Crystal	Symmetry	System	Theory	Remark	E_f [eV/atom]
RuSn2	I4/mcm	-	PBEsol	-	-0.19
K2NaP	F-43m	-	r2SCAN	-	-0.34
CoNiCuAl3	Amm2	-	r2SCAN	-	-0.30
Mn5CoPt2	I4/mmm	-	SevenNet-l3i5 (machine-learned potential)	-	-0.07
HgZn3SSe3	P3m1	-	HSE06	-	-0.72
Cd4SnTe5	R-3m	-	HSE06	-	-0.38
ScAsSSe3	P1	-	optB88-vdW	-	-0.64
KAuICl	R3m	-	r2SCAN	-	-1.09
Ag2CuAl3	Pm	-	HSE06	-	-0.04
Zr2RuZn2	I4/mmm	-	HSE06	doubtful: it includes the strain energy of another functional's geometry	-0.37
Ag5Cu	Pmmm	-	r²SCAN+D4+SOC	-	0.06
SrHfF6	Fm-3m	started as Fm-3m	PBEsol	-	-3.86